{"compound": "Sc2SiTe", "space_group": "R-3m", "system": "(10-10) surface, 5.7 Å film", "method": "LDA", "average DOS within approximately ±0.2 eV of the Fermi level [states/eV per atom]": 1.025}
{"compound": "In₂PdZr(001) surface", "space_group": "Cmcm", "system": "6.9 Å thin film", "method": "HISS", "average DOS within approximately ±0.2 eV of the Fermi level [states/eV per atom]": 0.581}
{"compound": "Sc2SnN", "system": "(11-20) film, about 10 Å thick (on the ordered crystal's own axes), with Lu for the outermost Sc", "method": "r²SCAN", "average DOS within approximately ±0.2 eV of the Fermi level [states/eV per atom]": 0.456}
{"compound": "Mg₂Ca₆N", "space_group": "Fm3̄m", "method": "OFR2", "average DOS within approximately ±0.2 eV of the Fermi level [states/eV per atom]": 0.836}
{"compound": "ZnPt₄Fe(110) surface", "space_group": "P4/mmm", "system": "3.9 Å thin film", "method": "GGA-PBEsol", "average DOS within approximately ±0.2 eV of the Fermi level [states/eV per atom]": 0.962, "spin polarisation in the vicinity of the Fermi level [%]": -25.26, "maximum spin magnetic moment on a single atom [μB]": 3.134}
{"compound": "Mg4AgGa5", "space_group": "P4/mmm", "system": "(101) surface, 6.0 Å film", "method": "r²SCAN", "remark": "doubtful", "average DOS within approximately ±0.2 eV of the Fermi level [states/eV per atom]": 0.300}
{"compound": "Ag₂W₅(100) surface", "space_group": "C2/m", "system": "9.2 Å thin film", "method": "r²SCAN", "average DOS within approximately ±0.2 eV of the Fermi level [states/eV per atom]": 0.585}
{"compound": "CN", "system": "(010)-cut slab, thickness of about 11 Å, with substitution of the outermost C by Si", "method": "PBEsol+SOC", "average DOS within approximately ±0.2 eV of the Fermi level [states/eV per atom]": 0.218}
{"compound": "WTa₃C₃(112̄0) surface", "space_group": "R3m", "system": "7.7 Å thin film", "method": "v2-sregTM", "average DOS within approximately ±0.2 eV of the Fermi level [states/eV per atom]": 0.562}
{"compound": "NbZr₂HfN₄", "space_group": "R3m", "method": "TM", "average DOS within approximately ±0.2 eV of the Fermi level [states/eV per atom]": 0.367}
{"compound": "CuCo₄(101̄1) surface", "space_group": "R3̄m", "system": "4.2 Å thin film", "method": "r²SCAN", "average DOS within approximately ±0.2 eV of the Fermi level [states/eV per atom]": 0.687, "spin polarisation in the vicinity of the Fermi level [%]": -59.17, "maximum spin magnetic moment on a single atom [μB]": 2.058}
{"compound": "Sc3Se", "space_group": "I-4", "system": "(100) surface, 11.0 Å film", "method": "HSE", "average DOS within approximately ±0.2 eV of the Fermi level [states/eV per atom]": 0.824}
{"compound": "In₅Y₄Sr(110) surface", "space_group": "P4/mmm", "system": "10.6 Å thin film", "method": "GGA-PBEsol", "average DOS within approximately ±0.2 eV of the Fermi level [states/eV per atom]": 0.676}
{"compound": "Co₃Ta(0001) surface", "space_group": "P6₃/mmc", "system": "6.2 Å thin film", "method": "HSE", "average DOS within approximately ±0.2 eV of the Fermi level [states/eV per atom]": 0.203, "spin polarisation in the vicinity of the Fermi level [%]": -48.61, "maximum spin magnetic moment on a single atom [μB]": 1.637}
{"compound": "GaZnAg₃Mg(100) surface", "space_group": "P2₁/m", "system": "14.8 Å thin film", "method": "r²SCAN", "remark": "doubtful", "average DOS within approximately ±0.2 eV of the Fermi level [states/eV per atom]": 0.351}
{"compound": "VCr2Mn", "space_group": "F-43m", "system": "(110) surface, 10.0 Å film", "method": "r2SCAN+rVV10", "remark": "doubtful: the run may have ended in a false, metastable or unconverged electronic or spin state", "average DOS within approximately ±0.2 eV of the Fermi level [states/eV per atom]": 0.654, "spin polarisation in the vicinity of the Fermi level [%]": 28.73, "maximum spin magnetic moment on a single atom [μB]": 3.652}